Computed values

According to HSE, Nb4Rh4Sn3Sb (space group P-43m) has a theoretical band gap of 0.00 eV. At the DD-RSH-CAM level, BaO4Br2 (space group No. 68) shows a theoretical band gap of 5.48 eV.